DFT results

## FeSb(P2O7)2 (Pna21)
HSE results
calculated VBM–CBM gap: 4.23 eV

## Co3B7O13I (R3c)
HSE results
calculated minimum direct energy gap: 4.48 eV
calculated band gap in the presence of spin-orbit coupling: 4.34 eV

## I6 Mo1 O18 Rb2 (#148)
r²SCAN results
Néel transition temperature: 20 K
T_ord (mean field): 28 K
Curie-Weiss temperature θ_CW: -28 K
energy span of the magnon dispersion: 7.3 meV
largest spin-wave velocity: 5.2 km s⁻¹
slowest magnon speed: 4.2 km s⁻¹

## Cu1 K1 Mn1 S3 (#11)
r²SCAN results
average net Bader charge per K atom: 0.83 e
average net Bader charge per Cu atom: 0.50 e
average net Bader charge per Mn atom: 1.35 e
average net Bader charge per S atom: -0.89 e